DFT results

Task: estimate the transition-state theory on HSE06-D3(BJ)//r2SCAN+rVV10 result for the reaction O-H* + MoCl5 → O-MoCl4* + HCl on Si(100)-(2×1) surface with one OH and one H per dimer and all OH groups aligned on one side of the row (lateral cell area 1.18 nm², under 10 Pa of gas) (remark: not checked against measurements; a lower, reacted state exists; other bonds change too).
Answer: k<sub>B</sub> T² d ln k<sub>des</sub>/dT for the gaseous product at 250 °C 0.25 eV and decadic logarithm of the rate constant for release of the gaseous product from the surface in s⁻¹ at 250 °C 12.3

Q: What does transition-state theory on rev-vdW-DF2//r2SCAN+rVV10 give for the reaction Mo(PhEt)2 → Mo(PhEt)* + PhEt (Mo(PhEt)2 = bis(ethylbenzene)molybdenum) on wurtzite CoO(0001) with 5.7 bridging OH per nm² (a model of cobalt's native oxide) (1.40 nm² cell, gas at 10 Pa) (remark: not checked against measurements; this method nearly closes the oxide's gap)?
A: The k<sub>B</sub> T² d ln k<sub>des</sub>/dT for the gaseous product at 250 °C is 0.54 eV and the decadic logarithm of the rate constant for release of the gaseous product from the surface in s⁻¹ at 250 °C is 12.2.

Task: estimate the transition-state theory on optB88-vdW//r2SCAN+rVV10 result for the reaction O-H* + Cu(hfac)2 → O-Cu(hfac)* + Hhfac (Cu(hfac)2 = bis(hexafluoroacetylacetonato)copper) on amorphous SiO<sub>2</sub> surface with an OH density of 4.1 nm⁻² (lateral cell area 2.90 nm², under 10 Pa of gas) (remark: not checked against measurements; one patch of a glass that a learned potential made; the slab has a lower form).
Answer: k<sub>B</sub> T² d ln k<sub>des</sub>/dT for the gaseous product at 250 °C 0.57 eV and decadic logarithm of the rate constant for release of the gaseous product from the surface in s⁻¹ at 250 °C 12.9

Q: What does transition-state theory on optB88-vdW//r2SCAN+rVV10 give for the reaction C6H18NSi2* + H2 → SiMe3(NHSiMe3) + H* at a full inhibitor layer of hexamethyldisilazane (bound by SiMe3(NHSiMe3) → Si2C6H18N* + ½ H2; 1.9 per nm²) on bare Ru(0001) slab (lateral cell area 1.57 nm², under 10 Pa of gas) (remark: r2SCAN+rVV10 missed its lab check on layers' densities and losses)?
A: The k<sub>B</sub> T² d ln k<sub>des</sub>/dT for the gaseous product at 250 °C is 1.20 eV and the decadic logarithm of the rate constant for release of the gaseous product from the surface in s⁻¹ at 250 °C is 6.0.

Q: What does transition-state theory on HSE06-D3(BJ)//r2SCAN+rVV10 give for the reaction [C4H9S]* + Hf(NMe2)4 → NMe2* + [C4H9S]Hf(NMe2)3 (Hf(NMe2)4 = tetrakis(dimethylamido)hafnium) at a full inhibitor layer of butanethiol (bound by BuSH → C4H9S* + H*; 0.8 per nm²) on pristine amorphous HfO<sub>2</sub> (lateral cell area 1.19 nm², under 10 Pa of gas) (remark: not checked against measurements; in the adsorbed product the ligand only bridges to the surface; one patch of a glass that a learned potential made; with estimated vibrations)?
A: The k<sub>B</sub> T² d ln k<sub>des</sub>/dT for the gaseous product at 250 °C is 1.55 eV and the decadic logarithm of the rate constant for release of the gaseous product from the surface in s⁻¹ at 250 °C is 7.4.

Task: estimate the transition-state theory on HSE06-D3(BJ)//r2SCAN+rVV10 result for the reaction Mo(MeCp)(CO)(NO)* + H2 → MoH(CO)(NO)* + MeCpH on amorphous MoO3 with 4.1 OH per nm² (a model of molybdenum's native oxide), carrying the product of Mo(MeCp)(CO)2(NO) → Mo(MeCp)(CO)(NO)* + CO (lateral cell area 1.46 nm², under 10 Pa of gas) (remark: not checked against measurements; its electronic state is in doubt; one patch of a glass that a learned potential made; the precursor's own reaction is doubtful).
Answer: k<sub>B</sub> T² d ln k<sub>des</sub>/dT for the gaseous product at 250 °C 1.04 eV and decadic logarithm of the rate constant for release of the gaseous product from the surface in s⁻¹ at 250 °C 7.9

Q: What does transition-state theory on optB88-vdW//r2SCAN+rVV10 give for the reaction [C5HF6O2]* + Ru(tmm)(CO)3 → [C5HF6O2]Ru(tmm)(CO)2* + CO (Ru(tmm)(CO)3 = tricarbonyl(trimethylenemethane)ruthenium) at a full inhibitor layer of hexafluoroacetylacetone (enol) (bound by Hhfac → C5HO2F6* + ½ H2; 2.7 per nm²) on bare Cu(111) slab (lateral cell area 1.48 nm², under 10 Pa of gas) (remark: not checked against measurements; the separated products may be too high; with estimated vibrations)?
A: The k<sub>B</sub> T² d ln k<sub>des</sub>/dT for the gaseous product at 250 °C is 0.23 eV and the decadic logarithm of the rate constant for release of the gaseous product from the surface in s⁻¹ at 250 °C is 12.3.

Q: What does transition-state theory on optB88-vdW//r2SCAN+rVV10 give for the reaction [C2H5S]* + Ru(EtCp)2 → EtCp* + [C2H5S]Ru(EtCp) (Ru(EtCp)2 = bis(ethylcyclopentadienyl)ruthenium) at a full inhibitor layer of diethyl sulfide (bound by Et2S → C2H5S* + C2H5*; 2.2 per nm²) on clean TiN(100) (lateral cell area 1.78 nm², under 10 Pa of gas) (remark: not checked against measurements; the separated products may be too high; with estimated vibrations)?
A: The k<sub>B</sub> T² d ln k<sub>des</sub>/dT for the gaseous product at 250 °C is 2.01 eV and the decadic logarithm of the rate constant for release of the gaseous product from the surface in s⁻¹ at 250 °C is -2.0.

Task: estimate the transition-state theory on r2SCAN+rVV10 result for the reaction O-H* + SiMe2(C2H4CF3)(NMe2) → O-SiMe2(C2H4CF3)* + HNMe2 (SiMe2(C2H4CF3)(NMe2) = (dimethylamino)dimethyl(3,3,3-trifluoropropyl)silane) on amorphous Al<sub>2</sub>O<sub>3</sub> surface with an OH density of 7.2 nm⁻² (lateral cell area 1.11 nm², under 10 Pa of gas) (remark: not checked against measurements; one patch of a glass that a learned potential made; the slab has a lower form).
Answer: k<sub>B</sub> T² d ln k<sub>des</sub>/dT for the gaseous product at 250 °C 0.70 eV, log10 of the frequency factor for desorption of the gaseous product in s⁻¹ at 250 °C 17.1 and decadic logarithm of the rate constant for release of the gaseous product from the surface in s⁻¹ at 250 °C 10.3

Q: What does transition-state theory on ωB97M-V//r2SCAN+rVV10 give for the reaction N-H* + Ru(EtCp)2 → N-Ru(EtCp)* + EtCpH (Ru(EtCp)2 = bis(ethylcyclopentadienyl)ruthenium) on a-Si<sub>3</sub>N<sub>4</sub> with 4.3 F/nm² and 4.3 NH/nm² (lateral cell area 1.16 nm², under 10 Pa of gas) (remark: not checked against measurements; its edge-sharing tetrahedra may be unusually reactive; one patch of a glass that a learned potential made; the slab has a lower form)?
A: The k<sub>B</sub> T² d ln k<sub>des</sub>/dT for the gaseous product at 250 °C is 1.59 eV and the decadic logarithm of the rate constant for release of the gaseous product from the surface in s⁻¹ at 250 °C is 4.2.

Task: estimate the transition-state theory on optB88-vdW//r2SCAN+rVV10 result for the reaction C5H7N2* + H2 → IMe + H* at a full inhibitor layer of 1,3-dimethylimidazol-2-ylidene (bound by IMe → C5H7N2* + ½ H2; 3.4 per nm²) on bare W(110) slab (lateral cell area 1.48 nm², under 10 Pa of gas) (remark: r2SCAN+rVV10 missed its lab check on layers' densities and losses).
Answer: k<sub>B</sub> T² d ln k<sub>des</sub>/dT for the gaseous product at 250 °C 1.78 eV and decadic logarithm of the rate constant for release of the gaseous product from the surface in s⁻¹ at 250 °C 1.8

Q: What does transition-state theory on r2SCAN+rVV10 give for the reaction O-H* + HfCl4 → O-HfCl3* + HCl on (3 OH + 1 H<sub>2</sub>O) per 4 top Ga atoms on GaN(0001) (lateral cell area 1.05 nm², under 10 Pa of gas) (remark: not checked against measurements; other bonds change too; the polar slab has an unscreened field; the slab has a lower form)?
A: The k<sub>B</sub> T² d ln k<sub>des</sub>/dT for the gaseous product at 250 °C is 0.29 eV, the log10 of the frequency factor for desorption of the gaseous product in s⁻¹ at 250 °C is 14.4 and the decadic logarithm of the rate constant for release of the gaseous product from the surface in s⁻¹ at 250 °C is 11.7.

Task: estimate the transition-state theory on optB88-vdW//r2SCAN+rVV10 result for the reaction O-H* + Ru(EtCp)2 → O-Ru(EtCp)* + EtCpH (Ru(EtCp)2 = bis(ethylcyclopentadienyl)ruthenium) on hydroxylated (0001) face of hexagonal La<sub>2</sub>O<sub>3</sub> at an areal OH density of 10.0 nm⁻² (lateral cell area 1.20 nm², under 10 Pa of gas) (remark: not checked against measurements; the slab has a lower form; the surface has many forms, and lower ones may exist).
Answer: k<sub>B</sub> T² d ln k<sub>des</sub>/dT for the gaseous product at 250 °C 0.70 eV and decadic logarithm of the rate constant for release of the gaseous product from the surface in s⁻¹ at 250 °C 12.3